Simulation summary

When substitutional Hf on the Ta site (Hf_Ta) in AsTa [No. 109] (1 in 18) is calculated with rev-vdW-DF2 (remark: doubtful: it includes the strain energy of another functional's geometry), the substitution energy E_sub is -0.9 eV.